Computed values

[PBEsol (partly with r2SCAN force constants) + T-matrix and Boltzmann transport] AlAs, substitutional phosphorus on the arsenic site (P_{As}), neutral point defects, number density 1·10²⁰ cm⁻³ (remark: the same calculation in r2SCAN missed its lab check): average phonon-defect relaxation rate 1/τ at 0.5 THz, force-constant change only = 0.00028 ns⁻¹, average phonon-defect relaxation rate 1/τ at 1 THz, force-constant change only = 0.0056 ns⁻¹, average phonon-defect relaxation rate 1/τ at 1.5 THz, force-constant change only = 0.049 ns⁻¹, average phonon-defect relaxation rate 1/τ at 2 THz, force-constant change only = 0.40 ns⁻¹, average phonon-defect relaxation rate 1/τ at 3 THz, force-constant change only = 5.4 ns⁻¹, average phonon-defect relaxation rate 1/τ at 4 THz, force-constant change only = 8.2 ns⁻¹
[HSE06 (partly with r2SCAN force constants) + T-matrix and Boltzmann transport] cubic diamond (C), nitrogen interstitial defect (N_{i}), N_defect = 1e20 cm^-3, charge state +1, free-carrier scattering omitted (remark: the same calculation in r2SCAN missed its lab check on dopants that give free carriers; from a small supercell, whose images affect the defect strongly): average phonon-defect relaxation rate 1/τ at 4 THz, force-constant change only = 1.6 ns⁻¹, average phonon-defect relaxation rate 1/τ at 6 THz, force-constant change only = 11 ns⁻¹, average phonon-defect relaxation rate 1/τ at 8 THz, force-constant change only = 54 ns⁻¹, average phonon-defect relaxation rate 1/τ at 12 THz, force-constant change only = 260 ns⁻¹, average phonon-defect relaxation rate 1/τ at 16 THz, force-constant change only = 150 ns⁻¹, average phonon-defect relaxation rate 1/τ at 24 THz, force-constant change only = 100 ns⁻¹
[PBEsol (partly with r2SCAN force constants) + T-matrix and Boltzmann transport] 3C-SiC (space group F-43m), Sb on Si's site, charge +1, no free-carrier scattering, 1e20 defects/cm³ (remark: the same calculation in r2SCAN missed its lab check on dopants that give free carriers; the defect's scattering is probably a little low; from a small supercell, whose images affect the defect strongly): average phonon-defect relaxation rate 1/τ at 2 THz, force-constant change only = 0.014 ns⁻¹, average phonon-defect relaxation rate 1/τ at 3 THz, force-constant change only = 0.11 ns⁻¹, average phonon-defect relaxation rate 1/τ at 4 THz, force-constant change only = 0.52 ns⁻¹, average phonon-defect relaxation rate 1/τ at 6 THz, force-constant change only = 5.6 ns⁻¹, average phonon-defect relaxation rate 1/τ at 8 THz, force-constant change only = 37 ns⁻¹, average phonon-defect relaxation rate 1/τ at 12 THz, force-constant change only = 11 ns⁻¹
[HSE06 (partly with r2SCAN force constants) + T-matrix and Boltzmann transport] sapphire (Al2O3), substitutional gallium on the aluminum site (Ga_{Al}), neutral point defects, number density 1·10²⁰ cm⁻³ (remark: the same calculation in r2SCAN missed its lab check): average phonon-defect relaxation rate 1/τ at 2 THz, force-constant change only = 0.014 ns⁻¹, average phonon-defect relaxation rate 1/τ at 3 THz, force-constant change only = 0.076 ns⁻¹, average phonon-defect relaxation rate 1/τ at 4 THz, force-constant change only = 0.28 ns⁻¹, average phonon-defect relaxation rate 1/τ at 6 THz, force-constant change only = 2.4 ns⁻¹, average phonon-defect relaxation rate 1/τ at 8 THz, force-constant change only = 11 ns⁻¹, average phonon-defect relaxation rate 1/τ at 12 THz, force-constant change only = 18 ns⁻¹
[HSE06 (partly with r2SCAN force constants) + T-matrix and Boltzmann transport] AlN, substitutional beryllium on the aluminum site (Be_{Al}), N_defect = 1e20 cm^-3, charge state -1, free-carrier scattering omitted (remark: the same calculation in r2SCAN missed its lab check on dopants that give free carriers; the defect's scattering is probably a little low): average phonon-defect relaxation rate 1/τ at 2 THz, force-constant change only = 0.049 ns⁻¹, average phonon-defect relaxation rate 1/τ at 3 THz, force-constant change only = 0.34 ns⁻¹, average phonon-defect relaxation rate 1/τ at 4 THz, force-constant change only = 1.3 ns⁻¹, average phonon-defect relaxation rate 1/τ at 6 THz, force-constant change only = 11 ns⁻¹, average phonon-defect relaxation rate 1/τ at 8 THz, force-constant change only = 53 ns⁻¹, average phonon-defect relaxation rate 1/τ at 12 THz, force-constant change only = 110 ns⁻¹
[PBEsol (partly with r2SCAN force constants) + T-matrix and Boltzmann transport] cubic BAs (space group F-43m), substitutional carbon on the boron site (C_{B}), N_defect = 1e20 cm^-3, charge state +1, free-carrier scattering omitted (remark: the same calculation in r2SCAN missed its lab check on dopants that give free carriers): average phonon-defect relaxation rate 1/τ at 1.5 THz, force-constant change only = 0.0051 ns⁻¹, average phonon-defect relaxation rate 1/τ at 2 THz, force-constant change only = 0.020 ns⁻¹, average phonon-defect relaxation rate 1/τ at 3 THz, force-constant change only = 0.16 ns⁻¹, average phonon-defect relaxation rate 1/τ at 4 THz, force-constant change only = 1.3 ns⁻¹, average phonon-defect relaxation rate 1/τ at 6 THz, force-constant change only = 5.2 ns⁻¹, average phonon-defect relaxation rate 1/τ at 8 THz, force-constant change only = 6.6 ns⁻¹
[r2SCAN + T-matrix and Boltzmann transport] Si, substitutional niobium dopant (Nb_{Si}), charge state -1, 2 unpaired electrons, free-carrier scattering neglected, defect concentration 1 × 10²⁰ cm⁻³ (remark: this method missed its lab check on dopants that give free carriers; leaves out scattering by the defect's spin or reorientation): average phonon-defect relaxation rate 1/τ at 1 THz, force-constant change only = 0.19 ns⁻¹, average phonon-defect relaxation rate 1/τ at 1.5 THz, force-constant change only = 1.1 ns⁻¹, average phonon-defect relaxation rate 1/τ at 2 THz, force-constant change only = 3.9 ns⁻¹, average phonon-defect relaxation rate 1/τ at 3 THz, force-constant change only = 62 ns⁻¹, average phonon-defect relaxation rate 1/τ at 4 THz, force-constant change only = 220 ns⁻¹, average phonon-defect relaxation rate 1/τ at 6 THz, force-constant change only = 110 ns⁻¹
[HSE06 (partly with r2SCAN force constants) + T-matrix and Boltzmann transport] monoclinic HfO2 (space group P21/c), W on Hf's site, charge +2, no free-carrier scattering, 1e20 defects/cm³ (remark: the same calculation in r2SCAN missed its lab check on dopants that give free carriers; the defect's scattering is probably a little low; the change in the bonds probably reaches beyond the atoms calculated; the host's anharmonic force constants fit less well than usual): average phonon-defect relaxation rate 1/τ at 1.5 THz, force-constant change only = 0.92 ns⁻¹, average phonon-defect relaxation rate 1/τ at 2 THz, force-constant change only = 3.7 ns⁻¹, average phonon-defect relaxation rate 1/τ at 3 THz, force-constant change only = 27 ns⁻¹, average phonon-defect relaxation rate 1/τ at 4 THz, force-constant change only = 40 ns⁻¹, average phonon-defect relaxation rate 1/τ at 6 THz, force-constant change only = 58 ns⁻¹, average phonon-defect relaxation rate 1/τ at 8 THz, force-constant change only = 79 ns⁻¹
[HSE06 (partly with r2SCAN force constants) + T-matrix and Boltzmann transport] beta-Si3N4 (space group P63/m), oxygen interstitial defect (O_{i}), N_defect = 1e20 cm^-3, charge state -2, free-carrier scattering omitted (remark: the same calculation in r2SCAN missed its lab check on dopants that give free carriers; the defect's scattering is probably a little low; this method makes the pure crystal's conductivity far too high): average phonon-defect relaxation rate 1/τ at 2 THz, force-constant change only = 0.32 ns⁻¹, average phonon-defect relaxation rate 1/τ at 3 THz, force-constant change only = 4.8 ns⁻¹, average phonon-defect relaxation rate 1/τ at 4 THz, force-constant change only = 5.7 ns⁻¹, average phonon-defect relaxation rate 1/τ at 6 THz, force-constant change only = 48 ns⁻¹, average phonon-defect relaxation rate 1/τ at 8 THz, force-constant change only = 110 ns⁻¹, average phonon-defect relaxation rate 1/τ at 12 THz, force-constant change only = 130 ns⁻¹
[HSE06 (partly with r2SCAN force constants) + T-matrix and Boltzmann transport] zincblende GeSi, substitutional bromine on the germanium site (Br_{Ge}), ordered host, 1×10²⁰ defects per cm³ in charge state +1, excluding free-carrier scattering (remark: the same calculation in r2SCAN missed its lab check on dopants that give free carriers; rough, as its electronic state depends on the k-points; the real, disordered material conducts heat much less well; rough, as an atom is too loosely held to be harmonic): average phonon-defect relaxation rate 1/τ at 0.5 THz, force-constant change only = 0.074 ns⁻¹, average phonon-defect relaxation rate 1/τ at 1 THz, force-constant change only = 1.4 ns⁻¹, average phonon-defect relaxation rate 1/τ at 1.5 THz, force-constant change only = 16 ns⁻¹, average phonon-defect relaxation rate 1/τ at 2 THz, force-constant change only = 120 ns⁻¹, average phonon-defect relaxation rate 1/τ at 3 THz, force-constant change only = 97 ns⁻¹, average phonon-defect relaxation rate 1/τ at 4 THz, force-constant change only = 100 ns⁻¹
[PBEsol (partly with r2SCAN force constants) + T-matrix and Boltzmann transport] β-Ga2O3 (space group C2/m), Sb on Ga's site, octahedral Ga site, neutral, 1e20 defects/cm³ (remark: the same calculation in r2SCAN missed its lab check): average phonon-defect relaxation rate 1/τ at 1.5 THz, force-constant change only = 16 ns⁻¹, average phonon-defect relaxation rate 1/τ at 2 THz, force-constant change only = 95 ns⁻¹, average phonon-defect relaxation rate 1/τ at 3 THz, force-constant change only = 69 ns⁻¹, average phonon-defect relaxation rate 1/τ at 4 THz, force-constant change only = 73 ns⁻¹, average phonon-defect relaxation rate 1/τ at 6 THz, force-constant change only = 68 ns⁻¹
[r2SCAN + T-matrix and Boltzmann transport] Ge, substitutional oxygen dopant (O_{Ge}), spin-1/2 defects of charge -1 at 1×10²⁰ cm⁻³, off-site O in a vacancy-interstitial-type geometry, free-carrier scattering omitted (remark: this method missed its lab check on dopants that give free carriers; leaves out scattering by the defect's spin or reorientation; rough, as an atom is too loosely held to be harmonic): average phonon-defect relaxation rate 1/τ at 0.5 THz, force-constant change only = 1.2 ns⁻¹, average phonon-defect relaxation rate 1/τ at 1 THz, force-constant change only = 5.1 ns⁻¹, average phonon-defect relaxation rate 1/τ at 1.5 THz, force-constant change only = 80 ns⁻¹, average phonon-defect relaxation rate 1/τ at 2 THz, force-constant change only = 110 ns⁻¹, average phonon-defect relaxation rate 1/τ at 3 THz, force-constant change only = 89 ns⁻¹, average phonon-defect relaxation rate 1/τ at 4 THz, force-constant change only = 65 ns⁻¹
[HSE06 (partly with r2SCAN force constants) + T-matrix and Boltzmann transport] zinc-blende InP (space group F-43m), As on In's site, charge +2, no free-carrier scattering, 1e20 defects/cm³ (remark: the same calculation in r2SCAN missed its lab check on dopants that give free carriers; the defect's scattering is probably a little low): average phonon-defect relaxation rate 1/τ at 0.5 THz, force-constant change only = 0.0077 ns⁻¹, average phonon-defect relaxation rate 1/τ at 1 THz, force-constant change only = 0.17 ns⁻¹, average phonon-defect relaxation rate 1/τ at 1.5 THz, force-constant change only = 3.9 ns⁻¹, average phonon-defect relaxation rate 1/τ at 2 THz, force-constant change only = 46 ns⁻¹, average phonon-defect relaxation rate 1/τ at 3 THz, force-constant change only = 64 ns⁻¹
[r2SCAN + T-matrix and Boltzmann transport] GaAs, substitutional antimony on the gallium site (Sb_{Ga}), q = +1, S = 1/2, n_def = 1 × 10²⁰ cm⁻³, no scattering by free electrons or holes (remark: this method missed its lab check on dopants that give free carriers; the defect's scattering is probably a little low; leaves out scattering by the defect's spin or reorientation): average phonon-defect relaxation rate 1/τ at 0.5 THz, force-constant change only = 0.29 ns⁻¹, average phonon-defect relaxation rate 1/τ at 1 THz, force-constant change only = 10 ns⁻¹, average phonon-defect relaxation rate 1/τ at 1.5 THz, force-constant change only = 220 ns⁻¹, average phonon-defect relaxation rate 1/τ at 2 THz, force-constant change only = 80 ns⁻¹, average phonon-defect relaxation rate 1/τ at 3 THz, force-constant change only = 38 ns⁻¹, average phonon-defect relaxation rate 1/τ at 4 THz, force-constant change only = 5.2 ns⁻¹
[HSE06 (partly with r2SCAN force constants) + T-matrix and Boltzmann transport] wurtzite ZnO (space group P63mc), P on O's site, neutral, 1 unpaired electron, 1e20 defects/cm³ (remark: the same calculation in r2SCAN missed its lab check; leaves out scattering by the defect's spin or reorientation; the change in the bonds probably reaches beyond the atoms calculated): average phonon-defect relaxation rate 1/τ at 1.5 THz, force-constant change only = 20 ns⁻¹, average phonon-defect relaxation rate 1/τ at 2 THz, force-constant change only = 72 ns⁻¹, average phonon-defect relaxation rate 1/τ at 3 THz, force-constant change only = 79 ns⁻¹, average phonon-defect relaxation rate 1/τ at 4 THz, force-constant change only = 60 ns⁻¹
[HSE06 (partly with r2SCAN force constants) + T-matrix and Boltzmann transport] ZnInGaO4 (space group R3m), substitutional lithium on the gallium site (Li_{Ga}), ordered host, 1×10²⁰ defects per cm³ in charge state -2, excluding free-carrier scattering (remark: the same calculation in r2SCAN missed its lab check on dopants that give free carriers; the defect's scattering is probably a little low; the real, disordered material conducts heat much less well): average phonon-defect relaxation rate 1/τ at 0.5 THz, force-constant change only = 0.046 ns⁻¹, average phonon-defect relaxation rate 1/τ at 1 THz, force-constant change only = 0.76 ns⁻¹, average phonon-defect relaxation rate 1/τ at 1.5 THz, force-constant change only = 5.2 ns⁻¹, average phonon-defect relaxation rate 1/τ at 2 THz, force-constant change only = 62 ns⁻¹, average phonon-defect relaxation rate 1/τ at 3 THz, force-constant change only = 51 ns⁻¹, average phonon-defect relaxation rate 1/τ at 4 THz, force-constant change only = 66 ns⁻¹